{"compound": "(10-1) CrHfSbO6 surface", "space_group": "P21/c, #14", "method": "r2SCAN+U", "surface energy γ [J/m^2]": 1.64}
{"compound": "(01-18) PbGeTe2 surface", "space_group": "R3m, #160", "method": "r2SCAN+rVV10", "surface energy γ [J/m^2]": 0.35}